a CuInP2S6-type monolayer of AgLaP2S6 (relaxed from a polar start, dipole pointing down) was studied in r²SCAN+rVV10 (remark: not checked against measurements; another form is lower than the polar one), where its shortest La-S distance (La with 6 neighbors) equals 2.91 Å, its longest La-S distance (La with 6 neighbors) equals 2.96 Å, its shortest Ag-S distance (Ag with 6 neighbors) equals 2.58 Å and its longest Ag-S distance (Ag with 6 neighbors) equals 3.20 Å.